First-principles data

Task: estimate the DFT (r2SCAN) result for Rb3K2AgO2Te (space group P-4m2).
Answer: static dielectric constant 7.2

Q: What does DFT (PBEsol) give for cubic spinel Ge3N4?
A: The static dielectric constant is 15.7.
Experiment gives Ge3N4 (phase not stated) a static permittivity of 6.5 (film).

Task: estimate the DFT (r2SCAN) result for Li2BaTiO4 (space group I-42m).
Answer: static dielectric constant 11.1

Q: What does DFT (r2SCAN) give for HgBe3S3Se (space group R3m) (+1% axial strain in the [11-20] direction)?
A: The static dielectric constant is 10.5.

Task: estimate the PBEsol+D4 result for zinc-blende AlAs (space group F-43m) (+2% biaxial strain in the (111) plane).
Answer: static dielectric constant 11.7
Experiment gives unstrained AlAs (zincblende, F-43m) a static permittivity of 10.06.

Q: What does DFT (r2SCAN) give for gallium scandium aluminum nitride (Ga2Sc2AlN5) (space group R3m) (6 GPa)?
A: The static dielectric constant is 39.4.

Task: estimate the DFT (r2SCAN) result for hexagonal LiO (biaxially strained by +2% in the (11-20) plane, cell otherwise fixed).
Answer: static dielectric constant 9.8

Task: estimate the DFT (PBEsol) result for wurtzite-stannite Cu2CdSiS4 (-1.5% axial strain in the [010] direction) (remark: doubtful).
Answer: static dielectric constant 10.2

Task: estimate the DFT (PBEsol) result for ordered Ba0.5Ca0.5Te (space group R3m) (same cell size and shape as BaSrTe2).
Answer: static dielectric constant 13.9

Task: estimate the DFT (PBEsol) result for scandium lithium sulfide (ScLiS2) (space group R3m).
Answer: static dielectric constant 14.9

Task: estimate the DFT (r2SCAN) result for Ca4GeS5 (space group I4).
Answer: static dielectric constant 41.2

Q: What does DFT (r2SCAN) give for cesium silver yttrium chloride (CsAg2YCl6) (space group R-3)?
A: The static dielectric constant is 6.4.

Q: What does DFT (PBEsol) give for HgZn5S4Te2 (space group R3) (remark: doubtful)?
A: The static dielectric constant is 11.7.

Q: What does DFT (PBEsol) give for InAl3As4 (space group Amm2) (remark: doubtful)?
A: The static dielectric constant is 12.8.

Q: What does DFT (PBEsol) give for wurtz-stannite Cu2ZnSiS4 (ε = +2.25% along [001], all other strain components zero) (remark: doubtful)?
A: The static dielectric constant is 9.9.

Q: What does DFT (PBEsol) give for Mg2SiO4 (space group Cmc21) (at 10 GPa)?
A: The static dielectric constant is 12.9.
As measured, Mg2SiO4 (forsterite, orthorhombic, Pnma) at ambient pressure has a static permittivity of 6.2.